First-principles data

Compound, Space group, Case, Theory, Average volume per atom [Å³/atom]
BaSrCd2Sb4, P4mm, 1 + 1 superlattice, r²SCAN, 31.2
ordered Ga0.5Al0.25In0.25O, R-3m, "superlattice, 2/2 stacking", SevenNet-l3i5 (machine-learned potential), 12.9